Computed values

Within CCSD(T)//ωB97X-D3(BJ), gaseous RuBr2(CO) (name: dibromo(carbonyl)ruthenium) (remark: not checked against measurements; a ground state's spin is unsure) is found to have an adiabatic IP of 8.99 eV. Within r2SCAN ΔSCF on r2SCAN+rVV10 geometries, a Cl atom (in Cl3HOW; bonded to W; accepting an H bond from O) of the adsorbed product of the step O-WCl4* + H2O → O-WCl3(OH)* + HCl (earlier: WCl5 binds at O-H and loses Cl as HCl) on α-cristobalite SiO<sub>2</sub>(101) surface with 4.9 single silanol groups per nm² (at a coverage of 0.61/nm²) (remark: not checked against measurements; the product may have lower forms) is found to have a Cl 2p3/2 binding energy shift relative to Cl bonded to H in gas-phase HCl of -3.01 eV, a Cl 2p3/2 initial-state shift vs. H-bound Cl in HCl(g) of -0.69 eV and a Cl 2p3/2 BE shift due to final-state effects, referenced to Cl bound to H in HCl vapor of -2.32 eV. the gas-phase reaction InH2(NiPr2) → InH2(NHiPr) + propene was studied in transition-state theory on r2SCAN-D4//PBE0-D3(BJ) (remark: not checked against measurements), where its log10 k∞ (s⁻¹) at 200 °C equals -13.9, its log10 k∞ (s⁻¹) at 300 °C equals -9.1 and its log10 k∞ (s⁻¹) at 400 °C equals -5.7. Within HSE06 on r2SCAN geometries, an In atom (bonded to 5 O and 1 H; to 5 O without the defect; 2.04 Å from the defect) at an O vacancy holding two H (charge 0; as two H on metals; the missing O was bonded to 2 In and 1 Ga; nearest metals Ga at 1.7 Å, In at 2.0 Å, In at 2.4 Å, Ga at 3.3 Å and Zn at 3.8 Å) in reduced-density amorphous InGaZnO<sub>4</sub> (ρ = 4.75 g cm⁻³) (remark: such values missed their lab check, which had only other elements; a learned potential made the glass; the sign means little, as η is near 1) is found to have a C_Q(¹¹⁵In) of 150 MHz. Within ωB97M-V//r2SCAN+rVV10, the reaction Hf(HCOO)* + Cl* + HCOOH(g) → Hf(HCOO)2* + HCl(g) at a top Hf atom (originally bonded to 4 O and 3 Cl) on Cl-covered monoclinic HfO<sub>2</sub>(-111), 9.2 Cl atoms/nm² (surface area of 1.31 nm² per cell) (remark: not checked against measurements; a state may be metastable; includes the strain of a crowded layer; may include a rearrangement of the surface) is found to have a reaction energy of the ligand's uptake of -1.01 eV. Within r2SCAN-D4//ωB97X-D3(BJ), the gas-phase dissociative electron attachment e⁻ + SiMe2F(NHSiMe3) → SiMeF(NHSiMe3) + CH3⁻ (remark: not checked against measurements) is found to have a thermochemical threshold at 0 K of 3.87 eV. the gas-phase reaction In(vinyl)Cl2 → InHCl2 + C2H2 was studied in transition-state theory on r2SCAN-D4//PBE0-D3(BJ) (remark: not checked against measurements), where its log10 k∞ (s⁻¹) at 200 °C equals -14.5, its log10 k∞ (s⁻¹) at 300 °C equals -9.6 and its log10 k∞ (s⁻¹) at 400 °C equals -6.1. Bis(ethylcyclopentadienyl)ruthenium adsorbed on a-WO<sub>3</sub> surface (4.1 OH nm⁻²) representing the native oxide of tungsten (A = 1.46 nm² per cell) was studied in rev-vdW-DF2//r2SCAN+rVV10 (remark: not checked against measurements; one patch of a glass that a learned potential made), where its E<sub>ads</sub> of the molecule (negative = bound) equals -0.97 eV. Within PBE0-D3(BJ)//ωB97X-D3(BJ), RhCl(CO)<sub>2</sub> + SiH<sub>2</sub>Cl<sub>2</sub> → Rh(SiHCl<sub>2</sub>)(CO)<sub>2</sub> + HCl (silylation, gas phase) (remark: not checked against measurements) is found to have an enthalpy of reaction at 298 K of 7.8 kJ mol⁻¹. Hf<sub>0.5</sub>Zr<sub>0.5</sub>O<sub>2</sub> (polar orthorhombic Pca2₁) doped with Sb on 6.25% of the cation sublattice and charge-balanced by vacancies on 1.56% of O sites (cell relaxed to zero stress, single Hf<sub>15</sub>Zr<sub>15</sub>Sb<sub>2</sub>O<sub>63</sub> SQS, all units switched together via the tetragonal structure) was studied in r2SCAN meta-GGA (remark: not checked against measurements; the tetragonal structure is distorted), where its polarization reversal barrier equals 54.7 meV per formula unit, its reaction energy of polarization switching, E<sub>final</sub> − E<sub>initial</sub>, without dopant rearrangement equals 34.6 meV per formula unit and its c-axis spontaneous polarization, half the polarization change on switching equals 43.8 μC/cm². The etch step (*Si)3Si• + SF4(g) → (*Si)3SiF + SF3(g) (the dangling bond taking F from SF4) on Si(111) with a single hydrogen atom chemisorbed on each first-layer silicon atom (simulation cell of 1.15 nm²) was studied in HSE06-D3(BJ)//r2SCAN+rVV10 with a CCSD(T) cluster correction (remark: this method missed its lab check on barriers; semilocal DFT tends to lower or remove radicals' barriers), where its E<sub>act</sub> (adsorbed reactants → TS) equals 0.59 eV, its E(TS) − E(separated reactants) equals 0.36 eV and its overall activation barrier including desorption (largest uphill energy difference from any state to a later one) equals 0.59 eV. the aqueous cleavage of the Si-O bond of Si(CH3)3-OSi(OH)3 (a cluster model of a silylated oxide or low-k film) by F⁻ (explicit solvation by 3 further H2O, 1 mol dm⁻³ etchant, by an associative mechanism) was studied in r2SCAN-D4/SMD//B3LYP-D4 (remark: this method missed its lab check), where its Gibbs free energy of activation ΔG‡ at 25 °C for the greatest climb from the reactants or any previously reached minimum equals 87.9 kJ mol⁻¹ and its log10 k (Eyring, per bond, k in s⁻¹, 25 °C, 1 M etchant) equals -2.6. Within ωB97X-D3(BJ), gaseous Mo(CO)3(PMe3)⁻ (doublet, anion of: tricarbonyl(trimethylphosphine)molybdenum) is found to have a q<sub>Hirshfeld</sub>(Mo) of 0.00 e, a lowest carbonyl ligand Hirshfeld charge q(CO) of -0.33 e, a highest q<sub>Hirshfeld</sub> among the carbonyl ligands of -0.30 e, a Hirshfeld charge on the trimethylphosphine ligand of -0.03 e, a Hirshfeld atomic spin population of molybdenum of 0.61 and a min. Hirshfeld spin pop., single carbonyl ligand of 0.00. the gas-phase dissociative electron attachment e⁻ + ZnMe(OiPr) → ZnMe + OiPr⁻ was studied in r2SCAN-D4//ωB97X-D3(BJ) (remark: not checked against measurements), where its thermochemical threshold at 0 K equals 1.98 eV. Within a collision-limit estimate on CCSD(T)//PBE0-D3(BJ), the gas-phase reaction BF3(NH2Me) → BF3 + MeNH2 (remark: not checked against measurements) is found to have a log10 of the upper-bound first-order rate constant (s⁻¹) in the high-pressure limit at 200 °C of 6.6, a log10 of the upper-bound first-order rate constant (s⁻¹) in the high-pressure limit at 300 °C of 8.6 and a log10 of the upper-bound first-order rate constant (s⁻¹) in the high-pressure limit at 400 °C of 10.0. Within GGA-PBEsol, a SrTiO<sub>3</sub>–CaTiO<sub>3</sub> perovskite superlattice with (111) orientation (alternating layers 2 and 2 cation planes thick, no external stress, P1 structure, pseudocubic setting with a ≤ b ≤ c) (remark: not checked against measurements; functionals disagree on whether it's polar; omits the quantum motion that keeps real SrTiO3 non-polar) is found to have a mean Ti polar displacement along the a axis of 0.013 Å, an average polar displacement of Ti along b of 0.031 Å and a polar displacement parallel to c averaged over titanium sites of 0.035 Å. Within r2SCAN-D4//ωB97X-D3(BJ), the gas-phase dissociative electron attachment e⁻ + Co(SiCl3)(CO)4 → Co(SiCl3)(CO)3⁻ + CO (remark: not checked against measurements; the double hybrid and the other functionals disagree) is found to have a thermochemical threshold at 0 K of -1.30 eV. A substitutional Co impurity at the Si site in 4H-SiC (most stable configuration of each charge state) was studied in HSE06 hybrid DFT (remark: not checked against measurements), where its lowest eigenvalue of the elastic dipole tensor in charge state 0 (positive for lattice expansion) equals -0.9 eV, its P<sub>2</sub> (q = 0), elastic dipole tensor eigenvalue with P<sub>1</sub> ≤ P<sub>2</sub> ≤ P<sub>3</sub> (positive for expansion) equals -0.9 eV and its largest eigenvalue of the defect force-dipole tensor at charge 0 (positive when the defect expands the lattice) equals 8.2 eV. Within r2SCAN meta-GGA, interstitial Cl in amorphous In-Zn oxide (In:Zn = 1:2) (at a site where it rests at charge -1 as a chloride ion, with Cl bonded to In at 2.64 Å, Zn at 2.82 Å, In at 2.89 Å, Fermi level at the conduction band minimum, against ½Cl2) (remark: a learned potential made the glass; not checked against measurements; one site in one model) is found to have a formation energy of the defect in the -1 charge state of -0.78 eV. Within RPBE on rescaled rev-vdW-DF2 geometries, migration of the H atom deeper into Ru at its (10-10) surface (from the most stable adsorbed state of H to its most stable absorbed state at depth ≤ 2.15 Å, at 1.4 atoms/nm²) is found to have an overall energy barrier without zero-point correction of 1.12 eV. Within rev-vdW-DF2, BF<sub>3</sub> adsorbate on the clean (111) surface of iridium (coverage 0.98 × 10¹⁴ cm⁻², molecular state) (remark: the same calculation in r2SCAN+rVV10 missed its lab check) is found to have an adsorption energy E<sub>ads</sub> (negative = exothermic) of -0.20 eV. The etch step (*Ge)2Si(OH)2 + H2O(g) → (*Ge)Si(OH)3 + *GeH (H2O breaking the Si-Ge back bond; once the site has reacted with 1 H2O) on Si0.5Ge0.5(100)-(2×1), with one H on each dimer atom (at the Si that starts bonded to O at 1.64, O at 1.65, Ge at 2.38 and Ge at 2.39 Å, whose 2.38 Å bond breaks, 1.22 nm² cell) was studied in rev-vdW-DF2//r2SCAN+rVV10 (remark: not checked against measurements; one random arrangement of the alloy), where its adsorption energy of the pre-reaction complex (negative if exothermic) equals -0.48 eV and its relative energy of the product (separated reactants = 0) equals -0.63 eV. Within r2SCAN meta-GGA, a substitutional Cl impurity at the N site in wurtzite GaN (charge +2, C3v symmetry, atom: the defect's Cl, with 4 Ga as neighbours) is found to have a largest eigenvalue of the on-site force-constant matrix (all other atoms held fixed) of 9.55 eV/Å², a middle eigenvalue of the on-site force-constant matrix with all other atoms held fixed of 9.25 eV/Å² and an on-site force constant along the softest direction (all other atoms fixed) of 9.14 eV/Å². a neutral Zr atom interacting with a neutral Re atom in vacuum (most stable electronic state found, E = 0 for the dissociated atoms) was studied in scalar-relativistic r2SCAN (remark: not checked against measurements), where its interatomic potential at 0.8 Å equals 612.7 eV, its interatomic potential at 0.9 Å equals 365.4 eV and its interatomic potential at 1 Å equals 218.8 eV.